DFT results

Li3Sc3Nb2C4 (P-3m1) by r²SCAN -> density 3.43 g/cm³, energy above competing phases 28 meV/atom, cohesive energy 5.53 eV/atom, states at Fermi level 0.27 per eV per atom
NbRuK2O6 (Fm-3m) by r²SCAN -> density 5.01 g/cm³, cohesive energy 5.24 eV/atom
RhTlCs2F6 (Fm-3m) by r²SCAN -> density 5.81 g/cm³, cohesive energy 3.83 eV/atom
InVCl2F2 (P4/mmm) by r2SCAN+U -> density 3.64 g/cm³, energy above competing phases 66 meV/atom
Ir7Ta2B (Cm) by GGA-PBE -> density 20.01 g/cm³, energy above competing phases 23 meV/atom, cohesive energy 7.96 eV/atom, states at Fermi level 0.37 per eV per atom
AuNaCs2F6 (I4/mmm) by r2SCAN+rVV10 -> density 5.63 g/cm³, energy above competing phases 1 meV/atom, cohesive energy 3.56 eV/atom
TiNbCo4Al2 (R-3m) by r²SCAN -> density 7.06 g/cm³, energy above competing phases 12 meV/atom, cohesive energy 5.17 eV/atom, states at Fermi level 0.40 per eV per atom
VAlCoO4 (Imma) by r²SCAN -> density 4.76 g/cm³, cohesive energy 5.95 eV/atom
CuNa4O4 (C2/m) by r²SCAN -> density 3.13 g/cm³, cohesive energy 3.38 eV/atom
Ni11Be7P2 (C2/m) by r²SCAN -> density 6.88 g/cm³, energy above competing phases 93 meV/atom, cohesive energy 4.62 eV/atom, states at Fermi level 0.43 per eV per atom
LiNd2RuO6 (P21/c) by r²SCAN -> density 6.81 g/cm³, energy above competing phases -46 meV/atom
Ru2LaB2 (Fddd) by r²SCAN -> density 7.97 g/cm³, cohesive energy 6.37 eV/atom, states at Fermi level 0.38 per eV per atom
MnO2 (Fd-3m) by r2SCAN+U -> density 4.40 g/cm³, energy above competing phases 67 meV/atom [observed: MnO2 (pyrolusite, P42/mnm): density = 5.08 g/cm³]
AlLiSiO4 (I-4) by r²SCAN -> density 2.60 g/cm³, energy above competing phases 49 meV/atom, cohesive energy 6.02 eV/atom [observed: AlLiSiO4 (eucryptite): density = 2.66 g/cm³ (specific gravity, natural mineral)]
Ta2YN2 (P-3m1) by r²SCAN -> density 11.75 g/cm³, cohesive energy 7.15 eV/atom, states at Fermi level 0.563 per eV per atom
MgSnO4H2 (P1) by r2SCAN+rVV10 -> density 4.37 g/cm³, energy above competing phases 16 meV/atom, cohesive energy 4.58 eV/atom